According to PBEsol on r²SCAN geometries, a Pt atom occupying a Co lattice site (Pt(Co)) in CoSi₂ (cobalt disilicide) [Fm-3m] (rich limits from the elemental reference phases or the onset of spontaneous vacancy formation, neglecting secondary compound phases) (remark: not checked against measurements) has a solution energy (Co-rich, Pt from bulk Pt) of 0.18 eV and a solution energy (Si-rich, Pt from bulk Pt) of -1.55 eV.